Calculated properties

[PBEsol+D3(BJ)] K3AgAu2As2 (C2/m) (remark: doubtful: it includes the strain energy of another functional's geometry): heat of formation = -0.35 eV atom⁻¹
[SevenNet-l3i5 (machine-learned potential)] Y8FeSb3TeSe3 (C2/m): heat of formation = -1.22 eV atom⁻¹
[DFT (r2SCAN)] LaCuAu2 (Cmcm): heat of formation = -0.55 eV atom⁻¹
[DFT (PBEsol)] K2Sn4SeS7 (P1): heat of formation = -0.63 eV atom⁻¹
[MACE-MPA-0+D3(BJ) (machine-learned potential)] Te4O9 (R-3): heat of formation = -1.23 eV atom⁻¹
[DFT (r2SCAN)] vanadium dioxide (C2/m): heat of formation = -2.59 eV atom⁻¹ [measured: VO2 (P21/c): formation enthalpy -713 kJ/mol, or -2.46 eV/atom (298 K)]
[LAK] pyrochlore Sc2Si2O7 (Fd-3m) (remark: doubtful: it includes the strain energy of another functional's geometry): heat of formation = -3.37 eV atom⁻¹
[OFR2] Hf4MoGe3 (I4/mcm) (remark: doubtful: it includes the strain energy of another functional's geometry): heat of formation = -0.62 eV atom⁻¹
[DFT (r2SCAN)] gallium(II) sulfide (Pnnm): heat of formation = -0.73 eV atom⁻¹ [measured: GaS (P63/mmc): formation enthalpy -209.3 kJ/mol (298 K)]
[DFT (PBEsol)] Ni6Ag2Co3CuSn4 (Cm): heat of formation = 0.00 eV atom⁻¹
[DFT (PBEsol)] Ca2Ni (Pnma): heat of formation = -0.11 eV atom⁻¹
[r²SCAN+D4] La6SbBi5 (C2/m) (remark: doubtful: it includes the strain energy of another functional's geometry): heat of formation = -1.35 eV atom⁻¹